Calculated properties

Task: estimate the LAK on r2SCAN geometries result for an O atom (bonded to 1 In and 2 Ga at 1.83 to 2.14 Å) in low-density non-crystalline InGaZnO4 (mass density 5.53 g/cm³) (no defects, quench #5) (remark: such values missed their lab check; a learned potential made the glass).
Answer: ¹⁷O quadrupolar coupling constant C_Q 4.94 MHz